Computed values

Within HSE06, Sc on Si's site next to vanadium (V, which isn't a vacancy) on Si's site in 4H-SiC (P63mc) (4H polytype, charge +1, spin 1/2, on the quasi-cubic site of Si and the quasi-cubic site of Si, about C1 symmetry, nucleus: V with 4 C at 1.83 to 1.93 Å, part of the defect, 5.13 Å from the atom with the most spin) (remark: transition-metal guests' couplings missed their lab check) is found to have a ⁵¹V principal hyperfine parameter A_ii closest to zero of 0.83 MHz, a ⁵¹V principal hyperfine parameter A_ii of intermediate magnitude of 1.49 MHz, a ⁵¹V HFC tensor eigenvalue with the largest absolute value of 1.92 MHz and a core-electron contribution to the ⁵¹V Fermi contact coupling of 1.19 MHz.